Calculated properties

- Mo(110), with half a layer of O in threefold hollows (2×1), surface Mo atom (bonded to H, O and 10 Mo; 1.1 Å below the adsorbate-free surface's top heavy atom) beside reacted HCl (split into Cl (on Mo) and H (on Mo)), coverage 0.89 per nm²: r2SCAN ΔSCF on r2SCAN+rVV10 geometries (remark: other products may be lower) Mo 3d5/2 binding energy (referenced to the Fermi level, calibrated to one measured line) 228.12 eV, XPS chemical shift of Mo 3d5/2 from the substrate component 0.23 eV, Mo 3d5/2 XPS shift due to initial-state effects, measured from the substrate's own peak 0.30 eV, Mo 3d5/2 core-level shift from the substrate line (final-state part only) -0.07 eV